| Formula | Space group | Case | Method | DMFT Drude plasma energy [eV] | Plasma edge (DMFT) [eV] | Real part of the dielectric function at 1064 nm from DMFT | Imaginary relative permittivity ε″ at 1064 nm from dynamical mean-field theory |
|---|---|---|---|---|---|---|---|
| potassium molybdenum oxide (KMoO3) | Pm-3m, #221 | u: 3.5, j: 0.36, wavelength: 1064 | PBEsol+DMFT | 4.40 | 1.79 | -9 | 1.9 |